| Compound | Symmetry | System | Functional | Result |
|---|---|---|---|---|
| hexagonal La3NiAl5 intermetallic | P-62m | - | HSE | volume 22.9 Å³ per atom |
| fluorite-type PtSn2 | - | - | HSE03 | density of states within about 0.2 eV of the Fermi level 0.285 states/eV per atom; mean Fermi velocity 10.29 10⁵ m/s |
| tetragonal BeCu2GeSe4 | I-42m | - | GGA-PBEsol | elastic constant C33 105.5 GPa; elastic constant C44 44.61 GPa; Poisson's ratio (Hill average) 0.306; longitudinal speed of sound in a polycrystal 4.608 km/s; transverse speed of sound in a polycrystal 2.434 km/s; elastic Debye temperature 298.7 K |
| HfRh2Pd | P4/mmm | - | HSE | theoretical band gap 0.00 eV |
| hexagonal Mo4AuC2As | P-6m2 | - | PET-OMat-S (machine-learned potential) | bulk modulus 192 GPa |
| L12 TiIr3 | Pm-3m | pressurized to 20 GPa | vdW-DF2 | lowest optical phonon at the zone centre (negative if imaginary) 132.3 cm⁻¹ |
| cubic H4PF | P-43m | - | GGA-PBEsol | mean electronic relative permittivity 3.408; long-wavelength refractive index (mean over directions) 1.846; birefringence (extraordinary less ordinary index) 0.000 |
| ScInAl2N4 | P2/m | - | MACE-MPA-0+D3(BJ) (machine-learned potential) | formation energy -1.11 eV per atom |